Relaxed structures from a DFT study of the reaction Si3H8* → SiH3SiH2* + SiH3* on Si-terminated NiSi2(111) precovered with 5.2 CH2CHCH2 per nm²

They can include metastable forms and reference structures, such as a clean host or a free molecule. Learned potentials proposed many of the starting structures, and made any amorphous part.

A slab (C18H30Ni36Si72), relaxed in rev-vdW-DF2 with the first 54 atoms held:
156
Lattice="11.5344 0 0 -5.7672 9.9891 0 0 0 32.5" pbc="T T F"
Si 0 2.22 6
Si 3.845 2.22 6
Si 7.69 2.22 6
Si -1.922 5.55 6
Si 1.922 5.55 6
Si 5.767 5.55 6
Si -3.845 8.879 6
Si 0 8.879 6
Si 3.845 8.879 6
Ni 1.922 1.11 6.785
Ni 5.767 1.11 6.785
Ni 9.612 1.11 6.785
Ni 0 4.44 6.785
Ni 3.845 4.44 6.785
Ni 7.69 4.44 6.785
Ni -1.922 7.769 6.785
Ni 1.922 7.769 6.785
Ni 5.767 7.769 6.785
Si 0 0 7.57
Si 3.845 0 7.57
Si 7.69 0 7.57
Si -1.922 3.33 7.57
Si 1.922 3.33 7.57
Si 5.767 3.33 7.57
Si -3.845 6.659 7.57
Si 0 6.659 7.57
Si 3.845 6.659 7.57
Si 1.922 1.11 9.139
Si 5.767 1.11 9.139
Si 9.612 1.11 9.139
Si 0 4.44 9.139
Si 3.845 4.44 9.139
Si 7.69 4.44 9.139
Si -1.922 7.769 9.139
Si 1.922 7.769 9.139
Si 5.767 7.769 9.139
Ni 0 0 9.924
Ni 3.845 0 9.924
Ni 7.69 0 9.924
Ni -1.922 3.33 9.924
Ni 1.922 3.33 9.924
Ni 5.767 3.33 9.924
Ni -3.845 6.659 9.924
Ni 0 6.659 9.924
Ni 3.845 6.659 9.924
Si 0 2.22 10.709
Si 3.845 2.22 10.709
Si 7.69 2.22 10.709
Si -1.922 5.55 10.709
Si 1.922 5.55 10.709
Si 5.767 5.55 10.709
Si -3.845 8.879 10.709
Si 0 8.879 10.709
Si 3.845 8.879 10.709
Si 3.89 0 12.297
Si -1.908 3.318 12.284
Si 1.96 3.318 12.285
Si 5.787 3.331 12.297
Si 3.865 6.648 12.287
Si -3.836 6.681 12.291
Si 0.014 6.66 12.285
Si -5.72 9.968 12.296
Si 1.965 9.958 12.298
Ni 0.031 2.213 13.015
Ni 3.882 2.223 13.047
Ni 7.71 2.193 13.038
Ni 1.934 5.536 13
Ni -1.93 5.552 13.005
Ni 5.779 5.566 13.049
Ni 0.04 8.869 13.035
Ni 3.911 8.845 13.064
Ni -3.782 8.891 13.07
Si 7.677 4.429 13.747
Si 1.958 1.125 13.818
Si 5.784 1.078 13.827
Si 9.646 1.084 13.767
Si 0.012 4.446 13.766
Si 3.847 4.456 13.83
Si 1.951 7.755 13.827
Si -1.86 7.766 13.871
Si 5.846 7.756 13.91
Si 0.048 2.279 15.436
Si -1.965 5.493 15.365
Si 1.885 5.578 15.429
Si 7.69 2.141 15.484
Si 3.903 2.267 15.513
Si 4.014 8.848 15.51
Si -3.672 8.921 15.507
Si 5.751 5.591 15.568
Si 0.108 8.799 15.573
Ni 9.671 1.121 15.998
Ni 7.652 4.359 15.97
Ni -0.045 4.476 16.009
Ni 5.77 1.064 16.067
Ni 1.972 1.188 16.072
Ni 3.841 4.486 16.07
Ni -1.794 7.663 16.149
Ni 2.113 7.774 16.067
Ni 6.002 7.821 16.219
Si 0.061 0.109 16.833
Si 9.602 3.32 16.82
Si 1.895 3.443 16.921
Si -3.718 6.528 16.881
Si 2.025 9.932 16.905
Si 5.76 3.316 16.955
Si -1.874 9.958 16.962
Si 3.256 6.285 17.493
Si -0.658 6.093 17.613
C 5.65 8.027 18.281
C 5.471 9.51 18.593
C -2.093 3.78 18.668
C -3.361 6.048 18.703
C 4.544 7.081 18.696
H 1.06 7.511 18.729
H 6.59 7.716 18.738
H 6.408 0.301 18.827
C 7.509 0.383 18.772
H 7.752 1.456 18.782
H 4.476 2.514 18.809
C 1.763 4.036 18.751
C -2.017 5.311 18.816
C 2.013 5.561 18.827
H -3.328 9.302 18.754
C -2.403 9.901 18.836
C 5.222 3.329 18.856
H 4.659 4.267 18.949
C 0.761 6.46 18.87
H 4.446 9.774 18.868
H 8.509 3.382 19.101
H 7.343 5.458 19.124
H 3.058 0.924 19.153
H -1.254 3.296 19.2
H 0.778 3.751 19.161
H 5.002 6.198 19.178
H 2.521 3.502 19.347
H -3.29 6.979 19.293
H -5.388 9.889 19.375
H 3.908 7.554 19.469
H -1.139 8.265 19.581
H -1.622 5.522 19.827
H 2.56 5.74 19.774
C -1.486 9.277 19.824
H 0.279 6.394 19.866
C 2.305 9.71 19.978
C 6.076 3.14 20.058
H 2.05 8.655 20.123
H 6.528 2.157 20.202
H 9.055 1.399 20.838
C 8.782 0.343 20.928
C 6.261 4.058 21.017
H 5.809 5.053 20.964
C -1.076 9.846 20.963
H 4.377 0.865 21.246
H -0.4 9.33 21.648
H 3.363 9.804 21.817
H 6.869 3.841 21.896
